First-principles data

When Pb$_{4}$Te$_{3}$Se (space group Pm$\bar{3}$m) is calculated with MACE-MPA-0 (machine-learned potential) (remark: doubtful: the cell and its end members may not have kept one structure), the energy of mixing from PbSe and PbTe in the Fm-3m structure is 24.25 meV/atom.

We ran PET-MAD-S 1.6 (machine-learned potential) on Pb$_{4}$TeSe$_{3}$ (space group Pm$\bar{3}$m) and found that its energy of mixing from PbSe and PbTe in the Fm-3m structure is 29.81 meV/atom.

When Pb2TeSe (space group P4/mmm) is calculated with DFT-LDA (remark: doubtful: it includes the strain energy of another functional's geometry), the energy of mixing from PbSe and PbTe in the Fm-3m structure is 34.25 meV/atom.